First-principles data

| Crystal | Space group | Case | Functional | Calculated largest eigenvalue gap in the neighborhood of the Fermi level [eV] | Calculated occupied-unoccupied gap [eV] | expt. |
|---|---|---|---|---|---|---|
| SnSi4C5 | R3m | neutral Sn-on-Si antisite (site 1 of 4), 40-atom cell | HSE06@PBE | 1.644 | 1.644 | - |
| O3-type sodium cobalt oxide | - | - | hybrid DFT (HSE06) | 4.048 | 4.048 | - |
| wurtzite magnesium telluride | - | S-for-Te substitution, 1/18 substitution | DFT (PBEsol) | 2.277 | 2.277 | undoped MgTe (β, wurtzite, P63mc): band gap = 3.49 eV (direct) |
| ScInSi2O7 | C2 | - | DFT (PBEsol) | 3.567 | 3.567 | - |